orthorhombic Fe<sub>2</sub>NiPt<sub>4</sub>In in Fmmm
functional: HSE06 hybrid DFT
remark: doubtful: it includes the strain energy of another functional's geometry
formation energy referenced to the Pmmm phases of Fe<sub>3</sub>Pt<sub>4</sub>In and Ni<sub>3</sub>Pt<sub>4</sub>In: -28.54 meV/atom